Computed values

Q: What does PBEsol give for Tl$_{2}$LiCrH$_{6}$ [P$\bar{3}$m1, no. 164]?
A: The lowest optical phonon at the zone centre (negative if imaginary) is 30.25 cm⁻¹.

Q: What does MACE-MPA-0 (machine-learned potential) give for Cr5Si [P-3m1]?
A: The lowest optical phonon at the zone centre (negative if imaginary) is 148.6 cm⁻¹.

Q: What does PET-OMAD-S (machine-learned potential) give for Ag2AuAl [P4/mmm]?
A: The lowest optical phonon at the zone centre (negative if imaginary) is 71.77 cm⁻¹.

Task: estimate the PBEsol result for AgAuZnSiTe$_{4}$ [I$\bar{4}$, no. 82].
Answer: lowest optical phonon at the zone centre (negative if imaginary) 27.81 cm⁻¹

Q: What does PET-OMat-S (machine-learned potential) give for TaBi$_{2}$ [Pnma, no. 62]?
A: The lowest optical phonon at the zone centre (negative if imaginary) is 18.72 cm⁻¹.

Q: What does HSE06 give for Zr2CoSi3 [P63/mmc]?
A: The lowest optical phonon at the zone centre (negative if imaginary) is 124.5 cm⁻¹.

Task: estimate the r2SCAN+D3(BJ) result for C$_{5}$H$_{4}$Br$_{2}$OS$_{2}$ [C2/c, no. 15].
Answer: lowest optical phonon at the zone centre (negative if imaginary) 42.26 cm⁻¹

Q: What does HSE06 give for KTiTe$_{2}$ [R3m, no. 160]?
A: The lowest optical phonon at the zone centre (negative if imaginary) is 60.69 cm⁻¹.

Task: estimate the SevenNet-0 (machine-learned potential) result for Sn$_{3}$V$_{3}$C$_{4}$Ge$_{2}$ [Pmm2, no. 25].
Answer: lowest optical phonon at the zone centre (negative if imaginary) -45.28 cm⁻¹

Q: What does HSE06 give for YTiMoIr$_{2}$ [I$\bar{4}$m2, no. 119]?
A: The lowest optical phonon at the zone centre (negative if imaginary) is 116.6 cm⁻¹.

Task: estimate the PET-OMAD-S (machine-learned potential) result for Mg$_{4}$ZnSeTe$_{4}$ [I$\bar{4}$m2, no. 119].
Answer: lowest optical phonon at the zone centre (negative if imaginary) 33.31 cm⁻¹

Q: What does PET-OMat-S (machine-learned potential) give for K$_{2}$WCl$_{4}$I$_{2}$ [I4/mmm, no. 139]?
A: The lowest optical phonon at the zone centre (negative if imaginary) is -50.00 cm⁻¹.

Task: estimate the MACE-MPA-0 (machine-learned potential) result for Sn5STe4 [R-3m].
Answer: lowest optical phonon at the zone centre (negative if imaginary) -37.29 cm⁻¹

Q: What does MACE-MPA-0 (machine-learned potential) give for MgTiO$_{3}$ [P4mm, no. 99]?
A: The lowest optical phonon at the zone centre (negative if imaginary) is 114.1 cm⁻¹.

Q: What does HSE06+D3(BJ) give for C5H5N3O [P-1] (at 8 GPa)?
A: The lowest optical phonon at the zone centre (negative if imaginary) is 72.39 cm⁻¹.

Q: What does LDA give for HgAsP [R3m, no. 160]?
A: The lowest optical phonon at the zone centre (negative if imaginary) is 25.41 cm⁻¹.

Task: estimate the PET-OMat-S (machine-learned potential) result for Fe$_{2}$InSe$_{2}$ [I4/mmm, no. 139].
Answer: lowest optical phonon at the zone centre (negative if imaginary) 34.02 cm⁻¹

Task: estimate the EAM (force field) result for Pt$_{2}$Pd$_{3}$Ni$_{3}$ [Pmmm, no. 47].
Answer: lowest optical phonon at the zone centre (negative if imaginary) 85.45 cm⁻¹

Task: estimate the GFN1-xTB (tight binding) result for In$_{8}$N$_{7}$Sb [P$\bar{4}$m2, no. 115].
Answer: lowest optical phonon at the zone centre (negative if imaginary) 24.48 cm⁻¹

Task: estimate the PET-OMAD-S (machine-learned potential) result for Lu$_{2}$MoO$_{6}$ [I$\bar{4}$2m, no. 121].
Answer: lowest optical phonon at the zone centre (negative if imaginary) -85.26 cm⁻¹

Task: estimate the SevenNet-0 (machine-learned potential) result for Cr$_{2}$CoGe [F$\bar{4}$3m, no. 216].
Answer: lowest optical phonon at the zone centre (negative if imaginary) 35.64 cm⁻¹

Task: estimate the rVV10 result for C$_{20}$H$_{14}$N$_{2}$S$_{6}$ [P2$_{1}$/c, no. 14] (at a pressure of 4.5 GPa).
Answer: lowest optical phonon at the zone centre (negative if imaginary) 44.78 cm⁻¹

Q: What does r2SCAN give for Co$_{3}$Zn$_{2}$B$_{2}$ [Cmmm, no. 65] (remark: doubtful)?
A: The lowest optical phonon at the zone centre (negative if imaginary) is 117.4 cm⁻¹.

Task: estimate the PBEsol result for Ag2In2S3Te [C2].
Answer: lowest optical phonon at the zone centre (negative if imaginary) 27.85 cm⁻¹

Q: What does MACE-MPA-0 (machine-learned potential) give for GaAl$_{4}$P$_{5}$ [I$\bar{4}$m2, no. 119]?
A: The lowest optical phonon at the zone centre (negative if imaginary) is 87.72 cm⁻¹.

Q: What does PET-OMAD-S (machine-learned potential) give for AgZn5 [Cmmm]?
A: The lowest optical phonon at the zone centre (negative if imaginary) is 86.08 cm⁻¹.

Q: What does PBEsol give for Sc$_{2}$Cu$_{2}$GeSiSb$_{2}$ [P$\bar{4}$m2, no. 115]?
A: The lowest optical phonon at the zone centre (negative if imaginary) is 70.33 cm⁻¹.

Task: estimate the SOGGA result for ZrTiSn$_{2}$Se$_{2}$ [P4mm, no. 99].
Answer: lowest optical phonon at the zone centre (negative if imaginary) 74.90 cm⁻¹

Q: What does PBEsol give for Cs$_{2}$NiF$_{6}$ [Fm$\bar{3}$m, no. 225]?
A: The lowest optical phonon at the zone centre (negative if imaginary) is 63.28 cm⁻¹, the mean electronic relative permittivity is 2.389, the long-wavelength refractive index (mean over directions) is 1.546 and the birefringence (extraordinary less ordinary index) is 0.000.

Task: estimate the PBEsol result for NaIBr2 [R-3m].
Answer: lowest optical phonon at the zone centre (negative if imaginary) 54.39 cm⁻¹

Task: estimate the PET-OMat-S (machine-learned potential) result for FeCoPd$_{4}$Pt$_{10}$ [C2/m, no. 12].
Answer: lowest optical phonon at the zone centre (negative if imaginary) 45.54 cm⁻¹

Q: What does PET-MAD-S 1.6 (machine-learned potential) give for Li$_{2}$HgGeS$_{2}$Se$_{2}$ [Fmm2, no. 42]?
A: The lowest optical phonon at the zone centre (negative if imaginary) is 44.53 cm⁻¹.